DFT results

According to rev-vdW-DF2, atomic Si on the Al-terminated γ-TiAl(110) surface (indices of the four-atom cell, 1.5 Si atoms/nm², most stable site) (remark: metastable, as a structure with a displaced host atom lies lower) has a largest displacement of a host atom of 0.19 Å and a strain energy of the host lattice of 0.20 eV. According to rev-vdW-DF2, Si/Ti-terminated TiSi(210) with N at the transition state for inward diffusion (axes b < c < a, 1.0 N atoms/nm², between its most stable site on the surface and that up to 2.15 Å deep) has a largest displacement of a host atom of 0.19 Å and a strain energy of the host lattice of 0.39 eV.